Calculated properties

Q: What does SevenNet-l3i5 (machine-learned potential) give for Al6WCu (P4/mmm)?
A: The energy of formation is -0.09 eV/atom.

Task: estimate the PET-MAD-S 1.6 (machine-learned potential) result for TiHf2C3 (P-3m1).
Answer: energy of formation -1.08 eV/atom